Calculated properties

Compound	Space group	Case	Functional	Remark	Result
Bi4SSe5	C2/m	-	DFT (r2SCAN)	doubtful	direction-averaged hole mass m$_{h}$ (harmonic mean) 0.610 m₀
tetragonal BeLi$_{2}$SiTe$_{4}$	I$\bar{4}$2m	-	DFT-PBEsol	doubtful	direction-averaged hole mass m$_{h}$ (harmonic mean) 0.756 m₀
triclinic C$_{4}$H$_{12}$F$_{4}$O$_{2}$Se$_{2}$Sn$_{2}$	P$\bar{1}$	at a pressure of 1 GPa	PBEsol+D3(BJ)	-	direction-averaged hole mass m$_{h}$ (harmonic mean) 2.086 m₀
tetragonal GeS$_{2}$ (germanium disulfide)	I$\bar{4}$2d	-	GLLB-SC	-	direction-averaged hole mass m$_{h}$ (harmonic mean) 0.746 m₀
orthorhombic MgLa$_{2}$O$_{4}$	Cmce	-	hybrid DFT (HSE06)	doubtful	direction-averaged hole mass m$_{h}$ (harmonic mean) 1.740 m₀
CdZrSi2O7	C2	-1.5% uniaxial strain along [100]	DFT (r2SCAN)	-	direction-averaged hole mass m$_{h}$ (harmonic mean) 2.416 m₀; E(ε) − E(0) 1.793 meV/atom; uniaxial stress (tension positive) -2.943 GPa
monoclinic SiH$_{4}$ (silane)	C2/c	at a pressure of 2 GPa	DFT (LDA)	-	direction-averaged hole mass m$_{h}$ (harmonic mean) 0.723 m₀
tetragonal Ta$_{2}$CoIrSi$_{2}$	P$\bar{4}$m2	-	DFT-PBEsol	-	direction-averaged hole mass m$_{h}$ (harmonic mean) 0.518 m₀
trigonal K$_{2}$SrPbSn$_{2}$O$_{7}$	P3	-	LAK	-	direction-averaged hole mass m$_{h}$ (harmonic mean) 5.126 m₀; median of the optical transition energies 7.320 eV
tetragonal ordered Ba$_{0.5}$Sr$_{0.5}$AuSCl	P4mm	-	DFT (r2SCAN)	doubtful	direction-averaged hole mass m$_{h}$ (harmonic mean) 4.002 m₀
monoclinic Sr$_{2}$YBiO$_{2}$Te$_{3}$	Cm	+2.4% equibiaxial strain in (001)	DFT-PBEsol	doubtful	direction-averaged hole mass m$_{h}$ (harmonic mean) 0.591 m₀
Sr4PbO5	I4/mmm	-	LAK	-	direction-averaged hole mass m$_{h}$ (harmonic mean) 0.330 m₀
2H-barium nickelate	P6$_{3}$/mmc	+2% (11$\bar{2}$0) biaxial strain, out-of-plane dimension fixed	DFT (r2SCAN)	-	direction-averaged hole mass m$_{h}$ (harmonic mean) 2.195 m₀; E(ε) − E(0) 7.367 meV/atom; mean in-plane stress (negative in compression) 4.686 GPa
scotlandite (lead sulfite)	-	strained +1.2% in shear between [010] and [100]	LAK	-	direction-averaged hole mass m$_{h}$ (harmonic mean) 3.045 m₀; E(ε) − E(0) 0.193 meV/atom; shear stress τ 0.353 GPa
cubic KYHfTiO$_{6}$	F$\bar{4}$3m	fixed KLaHfTiO$_{6}$ cell	hybrid DFT (HSE06)	doubtful	direction-averaged hole mass m$_{h}$ (harmonic mean) 1.091 m₀
Sn5S4Se6	P3m1	-	r2SCAN+D3(BJ)	-	direction-averaged hole mass m$_{h}$ (harmonic mean) 0.590 m₀